Compound, System, measured, Functional, "Calculated direct gap Eg,dir [eV]"
rock-salt PbSe, "+1% equibiaxial strain in (110), other strain components zero", "unstrained PbSe (rocksalt, Fm-3m): smallest direct gap = 0.29 eV (300 K, direct)", DD-r2SCANH+SOC, 0.237